Simulation summary

When the 12 O atoms (those within 4 Å of the defect) at an O vacancy holding one H (charge +1; as H on metal; the missing O was bonded to 2 Ga and 1 Zn; nearest metals Ga at 1.8 Å, Zn at 2.0 Å, Ga at 2.8 Å, Ga at 3.5 Å and Ga at 3.6 Å) in amorphous Ga-Zn oxide (Ga:Zn = 1:1) is calculated with DFT (r2SCAN) (remark: not checked against measurements; a learned potential made the glass; without the cell's charged background, about 0.2 eV higher per unit of positive charge), the mean initial-state O 1s core-level shift (CLS) in binding energy vs. the same atoms without the defect is 0.13 eV.

We ran PBEsol ΔSCF on r2SCAN+rVV10 geometries on a Cl atom (bonded to Ti of the surface) of reacted SiH3Cl (split into SiH3 (on N and Ti) and Cl (on Ti)) on clean (100) surface of TiN (coverage 0.86 per nm²) (remark: not checked against measurements; other products may be lower) and found that its Cl 2p3/2 BE shift (after adding the work function of the surface without adsorbates, reference: Cl attached to Si in SiH3Cl vapor) is -4.68 eV.

When Si-Si bond cleavage in SiH2(SiH3)-SiH3 (a cluster model of silicon) by OH⁻ in aqueous solution (1 further explicit water, etchant at 1 mol/L, associative path) is calculated with ωB97M-V/SMD//B3LYP-D4 (remark: this method missed its lab check; with so few waters the separated reactants lie too high, so the etchant seems too reactive), the complexation free energy at 25 °C (reactant complex minus separated reactants) is 25.9 kJ/mol, the ΔG of the first intermediate (adduct) vs. separated reactants at 25 °C is 5.2 kJ/mol, the Gibbs free energy of TS2 (Si–Si bond cleavage) relative to the separated reactants at 25 °C is 10.8 kJ/mol, the second-intermediate free energy referenced to the free reactants (bond broken, entering group bonded to the centre, 25 °C) is 4.0 kJ/mol, the Gibbs free energy change at 25 °C from the isolated reactants to the third transition state (transfer of hydrogen) is 5.3 kJ/mol and the product-complex free energy at 25 °C, referenced to the free reactants is -80.8 kJ/mol.

When PFO* → PO* + F* on Pt(111) is calculated with RPBE//rev-vdW-DF2, the reaction barrier measured from the adsorbed reactant is 1.03 eV.

When a W-for-Al substitution in AlN (charge 0, spin 3/2, about Cs symmetry, nucleus: W with 4 N at 2.00 to 2.18 Å, part of the defect and with the most spin) is calculated with DD-PBE0 on HSE06 geometries (remark: transition-metal guests' couplings missed their lab check; the ground state is unsure; the orbital term is left out, and may be large; the isotropic part lacks core polarization), the ¹⁸³W anisotropic HFCC (A∥ − A_iso)/2 is 18.2 MHz.

When an unsupported 1.12-nm-thick nanosheet with (101) faces, made of tetragonal CuAl2 (I4/mcm, No. 140) (18 atomic layers, both faces Al-terminated and cut 0.34 Å above the next Cu layer, with 4.3 Cl atoms/nm² adsorbed in an ordered layer on the top face) is calculated with PBEsol on rescaled r2SCAN geometries (remark: not checked against measurements; for the clean film: partly reconstructed from the ideal cut), the adsorption energy per Cl atom relative to ½ Cl2 (negative = bound, no ZPE) is -2.38 eV.

When Cl at the (20-21)[1-210] symmetric tilt grain boundary in hcp Ru (substituting for Ru 1.6 Å from the boundary plane, one solute atom per 0.72 nm²) is calculated with DFT (r2SCAN) (remark: this method missed its lab check), the segregation energy ΔE_seg from a bulk Ru substitutional site (negative if bound) is -0.53 eV.

When a Zn atom (bonded to 4 O; 3.48 Å from the defect) at an O vacancy (charge 0; the missing O was bonded to 1 Ga and 2 Zn; nearest metals Ga at 1.5 Å, Zn at 1.5 Å, Zn at 2.1 Å, Ga at 3.2 Å and Zn at 3.4 Å) in amorphous oxide of Ga and Zn in the atomic ratio 1:2 is calculated with LAK on r2SCAN geometries (remark: such values missed their lab check; a learned potential made the glass), the ⁶⁷Zn quadrupole coupling constant (C_Q) is 13.8 MHz.

When gaseous SiF3(dmae) (name: (2-dimethylaminoethoxy)trifluorosilane) is calculated with G0W0@ωB97X-D3(BJ)//ωB97X-D3(BJ), the binding energy of occupied level 13 counted down from the HOMO, degenerate levels counted once is 15.9 eV, the binding energy of occupied level 14 counted down from the HOMO, degenerate levels counted once is 16.6 eV, the binding energy of occupied level 15 counted down from the HOMO, degenerate levels counted once is 17.1 eV, the binding energy of occupied level 16 counted down from the HOMO, degenerate levels counted once is 17.3 eV, the binding energy of occupied level 17 counted down from the HOMO, degenerate levels counted once is 17.7 eV and the binding energy of occupied level 18 counted down from the HOMO, degenerate levels counted once is 18.1 eV.

We ran rev-vdW-DF2 on an ordered monolayer of the silanetriol C4H12O3Si (O-H* + R-Si(OH)3 → O-Si(OH)2R* + H2O, R = butyl) on hydroxylated rutile SnO2(110), with 4.7 terminal OH and 4.7 bridging OH per nm² (4.66 molecules per nm², 2 per cell) (remark: not checked against measurements; sensitive to the slab's thickness; the silanes aren't cross-linked; includes a rearrangement of the surface) and found that its ΔE_rxn per molecule (vs uncoated surface + gas, negative if favourable) is -0.57 eV and its SAM formation energy per area vs the unfunctionalized surface and gas-phase precursor (favorable when negative) is -2.7 eV/nm².

We ran rev-vdW-DF2 on Hf(NH)Cl3(a) → Hf(NH)Cl2(a) + Cl(a) on HfN(100)-Hf/N (remark: this method puts whole depositions too far uphill) and found that its ΔE_rxn (species adsorbed separately) is 0.78 eV.

When a C atom (in C5H7O2; bonded to 3 H and C; one of 2 alike) of the adsorbed product of the step Cu(acac)2 → Cu(acac)* + acac* on bare Rh(111) surface (coverage 1.01 per nm²) is calculated with PBEsol ΔSCF on r2SCAN+rVV10 geometries (remark: not checked against measurements; the product may have lower forms), the E_B(C 1s) + Φ(adsorbate-free surface) − E_B(C 1s of C bonded to 4 H in gas-phase CH4) is -1.50 eV.